Calculated properties

compound; system; functional; remark; result
reaction Ru(dmbd)* + O* → Ru(CH3C(CH)C(CH2)CH3)* + OH* on Ru(0001); dmbd: 2,3-dimethylbutadiene; harmonic transition-state theory on optB88-vdW//rev-vdW-DF2; the same calculation in rev-vdW-DF2 missed its lab check on barriers; "common logarithm of the rate constant of the forward reaction in s⁻¹ per site, at 200 °C and unit coverages -4.2; common logarithm of the rate constant of the forward reaction in s⁻¹ per site, at 300 °C and unit coverages -1.2; common logarithm of the rate constant of the forward reaction in s⁻¹ per site, at 400 °C and unit coverages 0.9; base-10 logarithm of the per-site reverse rate constant in s⁻¹ at 300 °C and unit coverages 4.5"
scission of surface-bound Mo(C2H4)Br3 into surface-bound MoBr3 and C2H4 on Mo(110); -; harmonic transition-state theory on rev-vdW-DF2; "this method missed its lab check on barriers; a lower path, on which other bonds change too, may exist; a reactant or product has no intact minimum; further bonds break past the saddle"; "log10 of the rate constant of the forward reaction in s⁻¹ at 200 °C 3.3; log10 of the rate constant of the forward reaction in s⁻¹ at 300 °C 4.9; log10 of the rate constant of the forward reaction in s⁻¹ at 400 °C 6.0"